{"compound": "BaCaIn2Zn2", "space_group": "P-3m1, #164", "method": "HSE06", "elastic constant C33 [GPa]": 61.61, "elastic constant C44 [GPa]": 22.50, "VRH Poisson's ratio": 0.201, "longitudinal acoustic velocity (polycrystalline average) [km/s]": 3.753, "transverse sound velocity vt of the polycrystalline aggregate [km/s]": 2.295, "Debye temperature (elastic) [K]": 249.1}
{"compound": "CdZn3S3Te", "space_group": "P3m1", "method": "HSE06", "mean atomic volume [Å3/atom]": 23.5}
{"compound": "Ca2Cl8GeSn", "space_group": "P-1, #2", "method": "r2SCAN+rVV10", "remark": "doubtful: the cell and its end members may not have kept one structure", "ΔE_mix vs. C2/m CaSnCl4 and C2/m CaGeCl4 [meV/atom]": 2.856}
{"compound": "rock-salt ClNa", "method": "PBEsol", "heat of formation [eV per atom]": -1.85, "measured": "formation enthalpy = -410.9 kJ/mol (rock salt (B1), 298 K)"}
{"compound": "Cu2In2S2Se3Zn", "space_group": "Cm, #8", "method": "SevenNet-0 (machine-learned potential)", "Voigt–Reuss–Hill shear modulus [GPa]": 17.74, "aggregate Young's modulus Y (VRH) [GPa]": 47.86, "highest phonon frequency at q = 0 for the cell used in the calculation [cm-1]": 277.1, "ΔE_mix vs. Cm Cu2ZnIn2S5 and Cm Cu2ZnIn2Se5 [meV/atom]": 2.185, "VRH Poisson's ratio": 0.349, "longitudinal acoustic velocity (polycrystalline average) [km/s]": 3.873}
{"compound": "AuCuIn4Sc6", "space_group": "I4/mmm, #139", "method": "PBEsol", "bulk modulus K [GPa]": 83}
{"compound": "Ti3Pt", "space_group": "Pm-3n", "system": "+2% biaxial strain in the (111) plane", "method": "r2SCAN", "a [Å]": 5.052, "theoretical density [g/cc]": 8.731, "mean distance to the closest neighbouring atom [Å]": 2.589, "min. Pt–1NN distance [Å]": 2.776, "longest Pt–neighbour distance in the first coordination sphere [Å]": 2.872, "strain perpendicular to the (111) plane [%]": -2.248, "measured": "unstrained Ti3Pt (A15, Pm-3n): a = 5.024 Å"}
{"compound": "Al2Se5", "space_group": "C2/m, #12", "system": "-1% uniaxial deformation along [010]", "method": "SevenNet-0+D3(BJ) (machine-learned potential)", "E(ε) − E(0) [meV/atom]": 0.554, "applied uniaxial stress (σ > 0 for tension) [GPa]": -0.716}
{"compound": "O2SSc2", "space_group": "P-3m1, #164", "method": "r2SCAN", "theoretical VBM–CBM gap [eV]": 2.37}
{"compound": "W2TiSiC4", "space_group": "P3m1", "system": "-1% biaxial strain in the (0001) plane", "method": "r2SCAN", "lowest q = 0 optical phonon frequency ν_opt (minus sign if imaginary) [cm-1]": 66.41}
{"compound": "La2O2Te", "space_group": "I4/mmm", "method": "r2SCAN", "remark": "without LO-TO splitting", "highest phonon wavenumber at q = 0 (without LO–TO splitting) [cm-1]": 416}
{"compound": "ZrMo2O8", "space_group": "Pmn21", "method": "DD-RSH-CAM", "theoretical VBM–CBM gap [eV]": 6.42}
{"compound": "BSeF", "space_group": "P3m1", "method": "r2SCAN+D3(BJ)", "heat of formation [eV per atom]": -1.39}
{"compound": "BaF6Ti", "space_group": "Cmme, #67", "system": "in the BaZrF6 lattice", "method": "HSE06", "theoretical Eg^dir [eV]": 6.072}
{"compound": "MnV3", "space_group": "P4/mmm, #123", "method": "PBEsol", "mean atomic volume [Å3/atom]": 12.1}
{"compound": "Hf2S", "space_group": "P63/mmc", "method": "SevenNet-l3i5 (machine-learned potential)", "remark": "without LO-TO splitting", "highest phonon wavenumber at q = 0 (without LO–TO splitting) [cm-1]": 327}